Pt2AgZn (P4/mmm)
functional: r2SCAN
mean density of states in a window of roughly ±0.2 eV centred on EF: 0.317 states/eV per atom
average Fermi velocity: 9.794 10⁵ m/s